DFT (r2SCAN) gives rhombohedral Ni₂Ca₃O₆ (#167) a mean electron mass of 2.13 electron masses.
DFT (r2SCAN) predicts that trigonal Mg₅PbSe₄Te₂ (#156) has a mean electron mass of 0.93 electron masses.
HSE06+D3 predicts that C5H5FBrN (P21/m) (remark: doubtful) has a mean electron mass of 3.10 electron masses.
DFT (r2SCAN) gives rhombohedral IrY₆O₁₂ (#148) (+4.5% uniaxial strain along [0001]) (remark: doubtful) a mean electron mass of 2.19 electron masses.
DFT (r2SCAN) predicts that α-cristobalite SiO2 (P41212) has a mean electron mass of 0.53 electron masses. As measured, SiO2 (amorphous) has an electron mass of 0.5 m_e (film, tunnelling effective mass, thermally grown thin oxide, Fowler-Nordheim tunnelling).
WC gives monoclinic Zn₂RbBr₅ (#5) a mean electron mass of 0.33 electron masses.
PBEsol+D3(BJ) predicts that Cu2CdSiTe4 (Ama2) (+6.75% shear strain between [100] and [010]) has a mean electron mass of 0.08 electron masses.
DFT (r2SCAN) gives monoclinic AlScLu₂O₆ (#12) a mean electron mass of 0.62 electron masses.
DFT-PBEsol gives rhombohedral SnBi₂SrO₆ (#146) (-2.4% biaxial strain in the (10-10) plane) a mean electron mass of 1.02 electron masses.
DFT (LDA) predicts that tetragonal PbK₂F₂I₄ (#139) has a mean electron mass of 0.35 electron masses.
hybrid DFT (HSE06) predicts that tetragonal GaAgTe₂ (#122) (+0.5% biaxial strain in the (001) plane) has a mean electron mass of 0.10 electron masses.
r²SCAN+rVV10 gives monoclinic Hg₄CdZnSe₂Te₄ (#5) a mean electron mass of 0.38 electron masses.
AM05 predicts that orthorhombic HfSiO₄ (#65) has a mean electron mass of 0.51 electron masses.
r²SCAN+D4 predicts that triclinic C₂₈H₁₂F₄N₄O₂S₂ (#2) (at 1 GPa) (remark: doubtful) has a mean electron mass of 1.59 electron masses.
DFT-PBEsol gives hexagonal K₂Cs₄SbP (#187) (+1% uniaxial strain along [0001]) (remark: doubtful: the gap is so narrow that the bands may be inverted) a mean electron mass of 0.16 electron masses.
DFT (LDA) predicts that monoclinic C₇H₈Cl₂O₄ (#5) (at 2 GPa) (remark: doubtful) has a mean electron mass of 4.52 electron masses.